DFT results

Crystal & System & Functional & Remark & Result \\
\hline
non-crystalline SiO2 & one NO molecule & transition-state theory on PBE0-D3(BJ) on r2SCAN+rVV10 geometries & not checked against measurements; a learned potential made the glass; the search can miss sites where the gas takes an electron or reacts; uncertain by an order of magnitude or more; a real film may be far more permeable & log10 permeability in mol/(m s Pa) at 25 °C (dilute-gas limit, median of 5 cells) -27.8; log10 permeability in mol/(m s Pa) at 200 °C (dilute-gas limit, median of 5 cells) -23.2; log10 permeability in mol/(m s Pa) at 400 °C (dilute-gas limit, median of 5 cells) -20.8; log10 permeability in mol/(m s Pa) at 900 °C (dilute-gas limit, median of 5 cells) -18.3 \\
porous methylated silica glass (SiCOH) containing two CH3 groups per three Si (modeled by Si27C18O45H54) & one NH3 molecule & transition-state theory on rev-vdW-DF2 on r2SCAN+rVV10 geometries & not checked against measurements; the glass is a bond-switching model; uncertain by an order of magnitude or more; a real film may be far more permeable; in some cells what the saddle joins is unconfirmed, or one of the path's saddles is unconfirmed, so the barrier may be too low, or a lower path may be missing, or the top is approximate, as no saddle converged & log10 permeability in mol/(m s Pa) at 25 °C (dilute-gas limit, median of 5 cells) -11.3; log10 permeability in mol/(m s Pa) at 200 °C (dilute-gas limit, median of 5 cells) -12.3; log10 permeability in mol/(m s Pa) at 400 °C (dilute-gas limit, median of 5 cells) -12.7 \\